DFT results

Crystal	Symmetry	System	Theory	DMFT solar absorptance of a 200 nm film [%]
BiNiO3	P-1	double counting: following, bands: r2scan, kelvin: 600, wavelength: 633	r²SCAN+DMFT at 600 K with no U on the anions	90